Calculated properties

SnC [P42/mnm]
functional: SOGGA11
volume: 17 Å³/atom

RhNiAs [No. 216]
functional: PBEsol
electron-phonon coupling constant λ: 0.310
electrons' mean free path at 300 K: 10.29 nm

Cd2Hg3Se5 [No. 160]
functional: PBEsol
energy of formation: -0.4 eV/atom

YScAlN3 [P3m1], -1% uniaxial strain along [0001]
functional: PET-OMat-S (machine-learned potential)
mean lattice thermal conductivity at 300 K: 6.979 W/(m K)
lattice thermal conductivity across the c axis at 300 K: 6.832 W/(m K)
lattice thermal conductivity along the c axis at 300 K: 7.274 W/(m K)
mean lattice thermal conductivity at 300 K with a single isotope of each element: 6.980 W/(m K)

K3RbGe2As4 [No. 8]
functional: r²SCAN
volume: 32 Å³/atom

BaAg2S2 [No. 164]
functional: r²SCAN
shear modulus (Hill average): 19.58 GPa
Young's modulus (Hill average): 52.60 GPa
elastic constant C11: 89.60 GPa
elastic constant C12: 36.51 GPa
elastic constant C13: 38.72 GPa

Ba2MnZn2As2O2 [No. 139]
functional: PBEsol
remark: without LO-TO splitting
top optical phonon: 376 cm-1

NaCaLaBr6 [No. 143], -0.75% (11-20) biaxial strain
functional: PBEsol
calculated band gap: 3.2 eV

LuCuSn [No. 194]
functional: PBEsol
lowest optical phonon at the zone centre (negative if imaginary): -117.7 cm⁻¹

ZnTaPt2 [No. 25]
functional: HSE06
remark: doubtful: it includes the strain energy of another functional's geometry
energy of formation: -0.7 eV/atom

Ti4WPd3 [P4/mmm]
functional: r2SCAN-L
volume: 16 Å³/atom

Ti6Sn2O [No. 164]
functional: r2SCAN+rVV10
remark: doubtful: it includes the strain energy of another functional's geometry
energy of formation: -1.0 eV/atom